B₂PAs (space group Cm), under +1.2% of biaxial strain in the (10-10) plane ({211} on the underlying cubic axes) by GW (G₀W₀@PBEsol) => computed max. energy gap near E_F 1.433 eV, computed energy gap between occupied and unoccupied states 1.433 eV
VPd₅ (space group Cmmm) by vdW-DF-cx => density of states N(E) averaged over approximately E_F ± 0.2 eV 1.013 states/eV per atom, spin polarization near E_F 41.28 %, maximum local spin moment 0.988 μ_B